Calculated properties

With r2SCAN molecular dynamics, we obtain for the recoil ejection of Hf from the surface of aminated monoclinic HfO2(001) with 3.8 bridging NH2 per 100 Å² and 3.8 bridging OH per 100 Å² (kick along the outward normal to the Hf atom, which has 5 Hf-O and 1 Hf-N bonds to the surface and lies 2.15 Å below the highest atom, 1.06 nm² cell at 0 K, one trajectory after a recoil of 12.29 eV, the departing fragment being the kicked atoms with any ligands that hung on them, less any that have broken away) (remark: may be off, as the trajectory didn't conserve energy well) a m_sph of the departing fragment at t = 14.8 fs of 0.00 μ_B, a m_sph of the departing fragment at t = 31.3 fs of 0.00 μ_B, a m_sph of the departing fragment at t = 50.8 fs of 0.00 μ_B, a m_sph of the departing fragment at t = 76.3 fs of 0.00 μ_B, a m_sph of the departing fragment at t = 109.3 fs of 0.00 μ_B and a m_sph of the departing fragment at t = 154.3 fs of 0.00 μ_B. Calculations on Hf replacing Al adjacent to Y replacing Al (Hf_Al–Y_Al) in w-AlN (charge -1, spin 1, about Cs symmetry, nucleus: Al with 4 N at 1.80 to 1.92 Å, 3.27 Å from the atom with the most spin, mean of 2 alike) with HSE06 (remark: the isotropic part lacks core polarization) yield an isotropic hyperfine parameter a for ²⁷Al of 17.1 MHz and a b(²⁷Al) = (A∥ − A_iso)/2 of 0.86 MHz.